We ran r2SCAN+rVV10//rev-vdW-DF2 on gaseous WCl4S in the saturated vapor over solid W4Cl16S4 (molecular crystal, space group P21/c, 2 formula units per primitive cell) (remark: the same calculation in rev-vdW-DF2 missed its lab check on differences between like compounds; melting and decomposition are ignored) and found that its mol. frac. at temp. where VP is 1 Torr is 1. When gaseous Zn2(C6H14NO)2(Et)2 in the saturated vapor over solid Zn2(C6H14NO)2(Et)2 (C6H14NO has SMILES CC([O-])CCN(C)C) (molecular crystal, space group P-1, 2 formula units per primitive cell) is calculated with PBE0-D4//rev-vdW-DF2 (remark: the same calculation in rev-vdW-DF2 missed its lab check on differences between like compounds; melting and decomposition are ignored; this method overstates metal-organics' vapor pressures, on average over tenfold; the volume may be wrong, to judge by measurements), the mol. frac. at temp. where VP is 1 Torr is 1. When gaseous GaC12H25N2 in the saturated vapor over solid Ga2(C8H15N2)2(Et)4 (C8H15N2 has SMILES CCC(C)N=C1CCC[N-]1) (molecular crystal, space group P21/c, 2 formula units per primitive cell, hypothetical packing copied from the Al analogue) is calculated with r2SCAN+rVV10//rev-vdW-DF2 (remark: the same calculation in rev-vdW-DF2 missed its lab check on differences between like compounds; melting and decomposition are ignored), the mol. frac. at temp. where VP is 1 Torr is 1. When gaseous Nb4F20 in the saturated vapor over solid Nb4F20 (molecular crystal, space group C2/m, 1 formula unit per primitive cell) is calculated with PBE0-D4//rev-vdW-DF2 (remark: the same calculation in rev-vdW-DF2 missed its lab check on differences between like compounds; melting and decomposition are ignored), the mol. frac. at temp. where VP is 1 Torr is 1. When gaseous SnF2 in the saturated vapor over solid Sn2F4 (molecules joined by long bonds, space group C2/c, 4 formula units per primitive cell) is calculated with r2SCAN-D4//rev-vdW-DF2 (remark: the same calculation in rev-vdW-DF2 missed its lab check on differences between like compounds; melting and decomposition are ignored), the mol. frac. at temp. where VP is 1 Torr is 0.25. When gaseous Al2(C2H7N2)2(Me)4 in the saturated vapor over solid Al2(C2H7N2)2(Me)4 (C2H7N2 has SMILES CN(C)[NH-]) (molecular crystal, space group P-1, 1 formula unit per primitive cell, hypothetical packing copied from the Ga analogue) is calculated with r2SCAN-D4//rev-vdW-DF2 (remark: the same calculation in rev-vdW-DF2 missed its lab check on differences between like compounds; melting and decomposition are ignored; this method overstates metal-organics' vapor pressures, on average over tenfold; a very soft mode may overstate the entropy and pressure), the mol. frac. at temp. where VP is 1 Torr is 1. When gaseous V2F6O2 in the saturated vapor over solid VOF3 (layered structure, space group P21/c, 4 formula units per primitive cell) is calculated with r2SCAN+rVV10//rev-vdW-DF2 (remark: the same calculation in rev-vdW-DF2 missed its lab check on differences between like compounds; melting and decomposition are ignored; the volume may be wrong, to judge by measurements), the mol. frac. at temp. where VP is 1 Torr is 7.1e-07. We ran r2SCAN+rVV10//rev-vdW-DF2 on gaseous CuC10H19N2 in the saturated vapor over solid Cu2(C10H19N2)2 (C10H19N2 has SMILES CC(C)(C)N=C1CCC(C)(C)[N-]1) (molecular crystal, space group P21/c, 2 formula units per primitive cell) (remark: the same calculation in rev-vdW-DF2 missed its lab check on differences between like compounds; melting and decomposition are ignored; a very soft mode may overstate the entropy and pressure) and found that its mol. frac. at temp. where VP is 1 Torr is 3.1e-17. We ran rev-vdW-DF2 on gaseous Hf2Cl8 in the saturated vapor over solid HfCl4 (chain structure, space group P2/c, 2 formula units per primitive cell) (remark: this method missed its lab check on differences between like compounds; melting and decomposition are ignored; this functional's sublimation energies depend on the pseudopotentials) and found that its mol. frac. at temp. where VP is 1 Torr is 2.5e-06. When gaseous LiC4H9O in the saturated vapor over solid Li8(OtBu)8 (molecular crystal, space group I-4, 1 formula unit per primitive cell) is calculated with r2SCAN+rVV10//rev-vdW-DF2 (remark: the same calculation in rev-vdW-DF2 missed its lab check on differences between like compounds; melting and decomposition are ignored; the crystal's structure is less sure, from a coarse mesh), the mol. frac. at temp. where VP is 1 Torr is 2.4e-09. We ran rev-vdW-DF2 on gaseous Al2(C7H13N2)2(Me)4 in the saturated vapor over solid Al2(C7H13N2)2(Me)4 (C7H13N2 has SMILES CC(C)[N-]C1=NCCC1) (molecular crystal, space group P21/c, 2 formula units per primitive cell) (remark: this method missed its lab check on differences between like compounds; melting and decomposition are ignored; this method overstates metal-organics' vapor pressures, on average over tenfold; this functional's sublimation energies depend on the pseudopotentials) and found that its mol. frac. at temp. where VP is 1 Torr is 0.00040. We ran r2SCAN-D4//rev-vdW-DF2 on gaseous CdCl2 in the saturated vapor over solid CdCl2 (layered structure, space group R-3m, 1 formula unit per primitive cell) (remark: the same calculation in rev-vdW-DF2 missed its lab check on differences between like compounds; melting and decomposition are ignored) and found that its mol. frac. at temp. where VP is 1 Torr is 0.99. When gaseous WBr4S in the saturated vapor over solid W2Br8S2 (molecular crystal, space group P21/c, 2 formula units per primitive cell) is calculated with r2SCAN+rVV10//rev-vdW-DF2 (remark: the same calculation in rev-vdW-DF2 missed its lab check on differences between like compounds; melting and decomposition are ignored; the crystal's vibrations may need more k-points), the mol. frac. at temp. where VP is 1 Torr is 1. When gaseous Ga2(C6H12NO)2(Me)4 in the saturated vapor over solid Ga2(C6H12NO)2(Me)4 (C6H12NO has SMILES CC([O-])=NC(C)(C)C) (molecular crystal, space group P-1, hypothetical packing copied from the Al analogue) is calculated with PBE0-D4//rev-vdW-DF2 (remark: the same calculation in rev-vdW-DF2 missed its lab check on differences between like compounds; melting and decomposition are ignored; this method overstates metal-organics' vapor pressures, on average over tenfold; a free molecule has an imaginary mode), the mol. frac. at temp. where VP is 1 Torr is 0.0013. When gaseous TaI5 in the saturated vapor over solid Ta2I10 (molecular crystal, space group P-1, 1 formula unit per primitive cell, hypothetical packing copied from the Nb analogue) is calculated with rev-vdW-DF2 (remark: this method missed its lab check on differences between like compounds; melting and decomposition are ignored; the crystal's vibrations may need more k-points; this functional's sublimation energies depend on the pseudopotentials), the mol. frac. at temp. where VP is 1 Torr is 1. When gaseous Mn2(CO)10 in the saturated vapor over solid Mn2(CO)10 (molecular crystal, space group C2/c, 2 formula units per primitive cell) is calculated with r2SCAN+rVV10//rev-vdW-DF2 (remark: the same calculation in rev-vdW-DF2 missed its lab check on differences between like compounds; melting and decomposition are ignored), the mol. frac. at temp. where VP is 1 Torr is 1. When gaseous MgC11H21NO3 in the saturated vapor over solid Mg2(dmamp)2(acac)2 (molecular crystal, space group P-1, 1 formula unit per primitive cell) is calculated with r2SCAN-D4//rev-vdW-DF2 (remark: the same calculation in rev-vdW-DF2 missed its lab check on differences between like compounds; melting and decomposition are ignored; this method overstates metal-organics' vapor pressures, on average over tenfold), the mol. frac. at temp. where VP is 1 Torr is 5.9e-10. When gaseous ZnC10H20N2S4 in the saturated vapor over solid Zn2(S2CNEt2)4 (molecular crystal, space group P21/c, 2 formula units per primitive cell) is calculated with r2SCAN+rVV10//rev-vdW-DF2 (remark: the same calculation in rev-vdW-DF2 missed its lab check on differences between like compounds; melting and decomposition are ignored), the mol. frac. at temp. where VP is 1 Torr is 1. When gaseous InI3 in the saturated vapor over solid In2I6 (molecular crystal, space group P21/c, 2 formula units per primitive cell, hypothetical packing copied from the Ga analogue) is calculated with PBE0-D4//rev-vdW-DF2 (remark: the same calculation in rev-vdW-DF2 missed its lab check on differences between like compounds; melting and decomposition are ignored; the real compound may be bridged, and far less volatile), the mol. frac. at temp. where VP is 1 Torr is 0.64. When gaseous ZrC14H28O5 in the saturated vapor over solid Zr2(acac)2(OiPr)6 (molecular crystal, space group P-1, 1 formula unit per primitive cell) is calculated with r2SCAN-D4//rev-vdW-DF2 (remark: the same calculation in rev-vdW-DF2 missed its lab check on differences between like compounds; melting and decomposition are ignored; this method overstates metal-organics' vapor pressures, on average over tenfold; the volume may be wrong, to judge by measurements), the mol. frac. at temp. where VP is 1 Torr is 5.5e-05. We ran rev-vdW-DF2 on gaseous ReC5O5 in the saturated vapor over solid Re2(CO)10 (molecular crystal, space group C2/c, 2 formula units per primitive cell) (remark: this method missed its lab check on differences between like compounds; melting and decomposition are ignored; this method overstates metal-organics' vapor pressures, on average over tenfold; this functional's sublimation energies depend on the pseudopotentials) and found that its mol. frac. at temp. where VP is 1 Torr is 5.1e-13. When gaseous HfC10H30N6Si in the saturated vapor over solid Hf2(C6H18N4Si)2(NMe2)4 (C6H18N4Si has SMILES CN(C)[Si]([N-2])(N(C)C)N(C)C) (molecular crystal, space group P21/c, 2 formula units per primitive cell) is calculated with PBE0-D4//rev-vdW-DF2 (remark: the same calculation in rev-vdW-DF2 missed its lab check on differences between like compounds; melting and decomposition are ignored; this method overstates metal-organics' vapor pressures, on average over tenfold), the mol. frac. at temp. where VP is 1 Torr is 1.7e-20. When gaseous Hf2(NMe2)8 in the saturated vapor over solid Hf2(NMe2)8 (molecular crystal, space group C2/c, 2 formula units per primitive cell) is calculated with r2SCAN-D4//rev-vdW-DF2 (remark: the same calculation in rev-vdW-DF2 missed its lab check on differences between like compounds; melting and decomposition are ignored; this method overstates metal-organics' vapor pressures, on average over tenfold; a very soft mode may overstate the entropy and pressure), the mol. frac. at temp. where VP is 1 Torr is 1.2e-10. When gaseous AlC8H18NO in the saturated vapor over solid Al2(C6H12NO)2(Me)4 (C6H12NO has SMILES CC([O-])=NC(C)(C)C) (molecular crystal, space group C2) is calculated with rev-vdW-DF2 (remark: this method missed its lab check on differences between like compounds; melting and decomposition are ignored; this method overstates metal-organics' vapor pressures, on average over tenfold; this functional's sublimation energies depend on the pseudopotentials), the mol. frac. at temp. where VP is 1 Torr is 1.